Simulation summary

plumbic oxide (PbO2) (I4_1/amd, no. 141) (+3% (100) biaxial strain) was studied in r2SCAN meta-GGA, where its lowest optical phonon at the zone centre (negative if imaginary) equals 84.05 cm⁻¹.

ordered In0.25Ga0.5Al0.25Sb0.5As0.5 (Cm, no. 8) was studied in SCAN, where its calculated band gap equals 0.28 eV.

Within r2SCAN meta-GGA, HAlS2 (R3m, no. 160) is found to have a volume of 16.9 Å³/atom.

Within HSE06 hybrid DFT, VRuTaO6 (P42nm) (remark: doubtful: it includes the strain energy of another functional's geometry) is found to have a formation energy of -2.27 eV/atom.

Within HSE06 hybrid DFT, InY2C (R-3m, no. 166) is found to have a density of states within about 0.2 eV of the Fermi level of 0.418 states/eV per atom and a mean Fermi velocity of 3.982 10⁵ m/s.

MgMnPd4Au2N2 (I4/mmm) was studied in PET-OMat-S (machine-learned potential) (remark: not the ground state), where its elastic constant C44 equals 46.08 GPa and its Poisson's ratio (Hill average) equals 0.350.

Within PET-OMat-S (machine-learned potential), Na2LiCe3S6 (C2/m) is found to have a transverse speed of sound in a polycrystal of 2.451 km/s and an elastic Debye temperature of 279.7 K.

Al2AsBi (I-42d, no. 122) was studied in GGA-PBEsol, where its formation energy equals -0.14 eV/atom.

CdI2-type hafnium(IV) selenide was studied in HSE06+D3(BJ), where its calculated band gap equals 0.77 eV. Experimentally, it has a band gap of 1.13 eV.

ZrCu2As2 (P-3m1, no. 164) was studied in SOGGA11, where its density of states within about 0.2 eV of the Fermi level equals 0.160 states/eV per atom.

Within r2SCAN meta-GGA, CuSrGe (P6_3/mmc, no. 194) is found to have a density of states within about 0.2 eV of the Fermi level of 0.732 states/eV per atom, a Drude plasma energy (mean over directions) of 4.730 eV, a Drude plasma energy (in the basal plane) of 5.742 eV, a Drude plasma energy (along c) of 1.083 eV, a resistivity times mean free path, ρλ (mean over directions) of 14.51 10⁻¹⁶ Ω m² and a resistivity times mean free path, ρλ (in the basal plane) of 10.14 10⁻¹⁶ Ω m².

Within MGGAC, NiCoFe4B4 (C2/m, no. 12) is found to have a magnetic moment of 1.24 μB/atom.

AlPd3 (I4/mcm, no. 140) was studied in HSEsol+SOC, where its calculated band gap equals 0.00 eV.

Within GGA-PBEsol, Al2ScYN4 (C2/m, no. 12) is found to have a bulk modulus of 201 GPa.

Within r2SCAN meta-GGA, YCo2P2 (I4/mmm) (-2.4% biaxial strain in the (100) plane) is found to have a magnetic moment of 0.31 μB/atom.

Within r2SCAN meta-GGA, ordered PbGe0.5Sn0.5 (Pmm2, no. 25) (remark: without LO-TO splitting) is found to have a highest zone-center phonon of 192 cm-1.